bare Ge(100) in the p(2×2) buckled-dimer reconstruction, surface Ge atom (bonded to 4 Ge, and to Ti of the adsorbate; 1.7 Å below the adsorbate-free surface's top heavy atom) beside the adsorbed product of the step TiCl4 → TiCl3* + Cl*, coverage 0.78 per nm²
functional: r²SCAN ΔSCF on r²SCAN+rVV10 geometries
remark: its lab check passed, but had no case like this; a 3p hole stands in for the 3d one; the product may have lower forms
Ge 3d5/2 binding energy (referenced to the vacuum level of the adsorbate-free surface, calibrated to one measured line): 33.79 eV
Ge 3d5/2 binding energy shift relative to the substrate peak: -0.01 eV
Ge 3d5/2 initial-state shift vs. the substrate line: 0.02 eV
final-state (screening) contribution to the Ge 3d5/2 binding energy shift from the substrate line: -0.03 eV

clean p(2×2)-reconstructed Si0.5Ge0.5(100) surface with asymmetric dimers, surface Ge atom (bonded to 3 Si, and to C of the adsorbate; 0.6 Å below the adsorbate-free surface's top heavy atom) beside intact adsorbed CO2, coverage 0.82 per nm²
functional: HSE06 ΔSCF on r²SCAN+rVV10 geometries
remark: one random arrangement of the alloy; a 3p hole stands in for the 3d one
Ge 3d5/2 binding energy (referenced to the vacuum level of the adsorbate-free surface, calibrated to one measured line): 34.03 eV
Ge 3d5/2 binding energy shift relative to the substrate peak: 0.09 eV